DFT results

## AlZr (P4/mmm, #123), +1.6% uniaxial strain along [001]
LDA results
density of states within about 0.2 eV of the Fermi level: 0.755 states/eV per atom
mean Fermi velocity: 4.950 10⁵ m/s
energy relative to the unstrained cell: 1.602 meV/atom
uniaxial stress, positive in tension: 1.653 GPa

## BaO2PbS (P4/mmm, #123)
RPBE results
remark: doubtful
density of states within about 0.2 eV of the Fermi level: 0.281 states/eV per atom

## Ba2TiTaO6 (P4/mmm), +2% biaxial strain in the (100) plane, other dimensions held
PBEsol results
density of states within about 0.2 eV of the Fermi level: 0.257 states/eV per atom

## ZrWMo2N4 (P-3m1), +2.4% biaxial strain in the (0001) plane
PBEsol results
density of states within about 0.2 eV of the Fermi level: 0.422 states/eV per atom

## B2CoFe (Pmc21, #26), -3.6% biaxial strain in the (001) plane
SCAN results
density of states within about 0.2 eV of the Fermi level: 0.333 states/eV per atom
spin polarisation near the Fermi level: -45.28 %
largest spin moment on one atom: 1.496 μB

## ordered Ta0.5Nb0.5C (P-6m2, #187), on the lattice of TaNbN2
PBE results
density of states within about 0.2 eV of the Fermi level: 0.512 states/eV per atom
mean Fermi velocity: 4.448 10⁵ m/s

## ordered In0.6Ga0.4Sb (R3m, #160)
r²SCAN results
density of states within about 0.2 eV of the Fermi level: 0.017 states/eV per atom

## AgHf2 (I4/mmm, #139)
r2SCAN+rVV10 results
density of states within about 0.2 eV of the Fermi level: 0.352 states/eV per atom
mean Fermi velocity: 5.073 10⁵ m/s